Computed values

With r²SCAN+rVV10, we obtain for the (001) surface of C2H7GdO8S (space group P-1) (ending in H over H, from the bulk band edges) an ionization energy of 7.0 eV.
Calculations on a substitutional Cl impurity at the O site (Cl_O) in ZnSc2O4 spinel (Δμ at the growth limit of lowest defect ΔH_f) with r²SCAN with HSE06 band edges yield a formation energy with Fermi level at valence band top (charge +1) of -1.77 eV and a formation energy with Fermi level at valence band top (charge 0) of 3.08 eV.
Calculations on a Ba1 Mg2 Sr1(111) slab (space group #225) (terminated by Ba over Mg and, on the other side, terminated by Mg over Sr) with DFT (r2SCAN) yield a mean surface energy of 0.53 J/m² and a mean tensile surface stress averaged over directions of 0.4 N/m.
Calculations on a self-trapped hole in orthorhombic Sr2Si (space group Pnma) with DFT (r2SCAN) (remark: no self-trapped carrier was found) yield a trapping energy of 0.00 eV.
With r²SCAN+rVV10, we obtain for the (010) surface of BiCuO2 (space group P21/m) (ending in BiCuO2 over BiCuO2) a surface energy of 0.7 J/m2.
With hybrid DFT (HSE06), we obtain for the (10-1) surface of AgBi3O6 (space group P2/m) (ending in half a plane of Bi over 2 O, from the bulk band edges) an electron affinity of 4.5 eV.
Calculations on a substitutional Ca impurity at the C site (Ca_C) in 4H-SiC (2b position, fractional coordinates 1/3, 2/3, 0.44) with r²SCAN with HSE06 band edges yield a transition level above valence band (-1/-2) of 2.84 eV and a transition level below conduction band (-1/-2) of 0.31 eV.
Calculations on a cadmium divacancy (V_Cd–V_Cd) in Cd1 Te1 with hybrid DFT (HSE06) (remark: v_Cd–v_Cd can rearrange into a lower defect) yield a binding energy (positive if they attract) (v_Cd(-2) + v_Cd(0) → v_Cd–v_Cd(-2)) of 0.57 eV and a binding energy (positive if they attract) (v_Cd(-2) + v_Cd(-1) → v_Cd–v_Cd(-3)) of -0.14 eV.
Calculations on the Sb self-interstitial (Sb_i) in příbramite (CuSbSe2) (space group #62) (Δμ at the growth limit of lowest defect ΔH_f) with r²SCAN+rVV10 with HSE06 band edges (remark: further charges may be stable) yield a formation energy with Fermi level in mid gap of 1.91 eV.
With hybrid DFT (HSE06), we obtain for the (100) surface of PNF2 (space group Cmc21) (ending in F over PN, from the bulk band edges) an electron affinity of 0.9 eV.
Calculations on a substitutional N impurity at the S site (N_S) in Al1 La3 Mg1 S7 (space group #173) (2b position, fractional coordinates 1/3, 2/3, 0.78) with DD-RSH-CAM (remark: further charges may be stable) yield a transition level above valence band (+1/0) of 0.25 eV, a transition level below conduction band (+1/0) of 3.50 eV, a transition level above valence band (0/-1) of 0.46 eV and a transition level below conduction band (0/-1) of 3.29 eV.
With r²SCAN+U, we obtain for a Mg7 Ni1 O8(201) slab (space group #123) (terminated by Mg2O2 over MgNiO2, from the bulk band edges) an ionization energy of 5.2 eV.
With r²SCAN with HSE06 band edges, we obtain for Ga on Al's site in GaAl7O12 (space group R-3) (site 18f at 0.0 0.5 0.15, in the growth that favours it most) (remark: further charges may be stable) a formation energy with Fermi level in mid gap of 0.22 eV.
Calculations on Bi on In's site in Bi4In2S9 (space group P-3c1) (in the growth that favours it most) with r²SCAN+rVV10 with HSE06 band edges (remark: further charges may be stable) yield a formation energy with Fermi level at valence band top (charge 0) of -0.05 eV.
Calculations on a substitutional As impurity at the Si site next to a missing Si atom (As_Si–V_Si) in quartz (SiO2) (space group #154) with hybrid DFT (HSE06) (remark: As_Si–v_Si(+1) may not be converged) yield a binding energy (positive if they attract) (Fermi level at the valence band's top) of 0.88 eV.
With r²SCAN+rVV10 with HSE06 band edges, we obtain for a substitutional N impurity at the Si site (N_Si) in Cl2 Si1 Tb2 (space group #164) (Δμ at the growth limit of lowest defect ΔH_f) a formation energy with Fermi level at valence band top (charge +1) of 0.94 eV and a formation energy with Fermi level at valence band top (charge 0) of 1.12 eV.
With DFT (r2SCAN), we obtain for a Fe2 Ge2 La1(101) slab (space group #139) (terminated by Ge over Fe) a work function of 4.3 eV.
Calculations on a substitutional Li impurity at the Sr site (Li_Sr) in Ca3 Hf4 O12 Sr1 (space group #6) with r²SCAN with HSE06 band edges (remark: further charges may be stable) yield a unpaired electrons (charge +1) of 0.00, a unpaired electrons (charge 0) of 1 and a unpaired electrons (charge -1) of 0.00.
With r²SCAN with HSE06 band edges, we obtain for a substitutional Sb impurity at the Si site (Sb_Si) in Ba1 Rh2 Si9 (space group #15) (crystallographic site 4e at (0, 0.75, 0.25), synthesis conditions most favoring the defect) (remark: further charges may be stable) a formation energy with Fermi level at valence band top (charge +1) of 1.67 eV and a formation energy with Fermi level at valence band top (charge 0) of 2.00 eV.
Calculations on the O self-interstitial (O_i) in Ga1 O4 V1 (space group #63) with r²SCAN with HSE06 band edges yield a zero phonon line (hole capture at charge -2) of 2.87 eV, a relaxation energy (hole capture at charge -2) of 0.96 eV, a mean phonon energy (hole capture at charge -2) of 66 meV, a lower bound on the Huang Rhys factor (hole capture at charge -2) of 14.5, a classical barrier to nonradiative capture (hole capture at charge -2) of 0.96 eV and an emission peak if radiative (hole capture at charge -2) of 1.91 eV.
Calculations on a substitutional Mg impurity at the Sc site (Mg_Sc) in O6 Sc3 Y1 (space group #11) (2e (0.45, 0.25, 0.33)) with r²SCAN with HSE06 band edges yield a zero phonon line (electron capture at charge 0) of 3.64 eV, a relaxation energy (electron capture at charge 0) of 1.18 eV, a mean phonon energy (electron capture at charge 0) of 57 meV, a lower bound on the Huang Rhys factor (electron capture at charge 0) of 20.8, a classical barrier to nonradiative capture (electron capture at charge 0) of 1.27 eV and an emission peak if radiative (electron capture at charge 0) of 2.45 eV.
With hybrid DFT (HSE06), we obtain for a missing N atom (V_N) in Ba3 Ca2 N6 Si2 (space group #15) (at (0.06, 0.45, 0.37), Wyckoff 8f) a transition level above valence band (+3/+2) of 0.37 eV, a transition level below conduction band (+3/+2) of 2.26 eV, a transition level above valence band (+2/+1) of 0.84 eV, a transition level below conduction band (+2/+1) of 1.80 eV, a transition level above valence band (+1/0) of 2.37 eV and a transition level below conduction band (+1/0) of 0.26 eV.
With r²SCAN with HSE06 band edges, we obtain for a missing K atom (V_K) in Ruddlesden-Popper K3Zn2F7 (crystallographic site 4e at (0, 0, 0.18), synthesis conditions most favoring the defect) (remark: further charges may be stable) a formation energy with Fermi level in mid gap of -1.01 eV.
Calculations on a substitutional C impurity at the P site (C_P) in As7 Ga8 P1 (space group #216) with hybrid DFT (HSE06) yield a transition level above valence band (0/-1) of 0.03 eV and a transition level below conduction band (0/-1) of 1.46 eV.
Calculations on a self-localized hole in kiddcreekite (Cu6SnWS8) with DFT (r2SCAN) (remark: no self-trapped carrier was found) yield a trapping energy of 0.00 eV.
Calculations on a Cu1 Dy2 O14 S2 Te2(001) slab (space group #2) (terminated by Dy over O) with DFT (r2SCAN) yield an outer atoms move out from slab middle (Dy) of -0.48 Å.
Calculations on Ni interstitial migration in rutile TiO2 (doubly positive, unpaired electrons: 2) with hybrid DFT (HSE06) (remark: By the program's test, r2SCAN's top is a crossing of two electronic states, and not a smooth saddle; this method missed its lab check) yield a migration barrier (along [0 0 1]) of 0.90 eV.
With PBE0, we obtain for Ti on Hf's site next to interstitial H in monoclinic HfO2 (space group P21/c) a binding energy (positive if they attract) (Ti_Hf(0) + H_i(+1) → Ti_Hf–H_i(+1)) of 0.19 eV, a binding energy (positive if they attract) (Ti_Hf(-1) + H_i(+1) → Ti_Hf–H_i(0)) of 0.60 eV, a binding energy (positive if they attract) (Ti_Hf(-1) + H_i(-1) → Ti_Hf–H_i(-2)) of -0.08 eV and a binding energy (positive if they attract) (Ti_Hf(-2) + H_i(-1) → Ti_Hf–H_i(-3)) of -0.25 eV.
With hybrid DFT (HSE06), we obtain for the (100) surface of FePdTeO6 (space group P42nm) (ending in O over 2 O, from the bulk band edges) an ionization energy of 7.8 eV.
Calculations on Mg on Dy's site in Cs3Tb2DyS6 (space group C2/m) with r²SCAN+rVV10 with HSE06 band edges (remark: further charges may be stable; 4f levels left out) yield a transition level above valence band (+1/0) of 0.51 eV, a transition level below conduction band (+1/0) of 2.48 eV, a transition level above valence band (0/-1) of 0.64 eV and a transition level below conduction band (0/-1) of 2.35 eV.
Calculations on a substitutional Hf impurity at the Nb site (Hf_Nb) in Au3 Nb1 Te4 (space group #215) (Δμ at the growth limit of lowest defect ΔH_f) with r²SCAN+rVV10 with HSE06 band edges yield a formation energy with Fermi level in mid gap of -0.09 eV.
Calculations on a defect chalcopyrite HgAl2Te4(001) slab (terminated by a half layer of Al over 2 Te) with r²SCAN+rVV10 yield a mean surface energy of 0.62 J/m², a filled surface states above valence top of 0.98 eV, an empty surface states below conduction bottom of 0.26 eV and a mean tensile surface stress averaged over directions of -0.2 N/m.